Calculated properties

We ran r²SCAN molecular dynamics on the recoil ejection of H from the surface of α-cristobalite SiO2(101) with 4.9 Si-H per nm² (kick along the outward normal to the H atom, which has 1 H-Si bond to the surface and is outermost, 1.63 nm² cell at 0 K) (remark: not checked against measurements) and found that its outward kinetic energy of the emitted hydrogen atom far from the surface, estimated for a recoil of 4.518 eV is 0.12 eV and its outward kinetic energy of the emitted hydrogen atom far from the surface, estimated for a recoil of 6.303 eV is 1.95 eV.